Calculated properties

## FeSbAs (Pmn2₁)
r2SCAN results
maximum on-site magnetic moment: 2.05 Bohr magnetons
magnetisation μ_0M: 0.10 T
spin polarization ratio at the Fermi energy (absolute value): 22 %
FM stabilisation energy against the most favourable competing order: -23.8 meV per magnetic atom

## NaCuMn₂F₈ (P1̄)
r2SCAN results
maximum on-site magnetic moment: 4.08 Bohr magnetons
magnetisation μ_0M: 0.63 T
FM stabilisation energy against the most favourable competing order: -61 meV per magnetic atom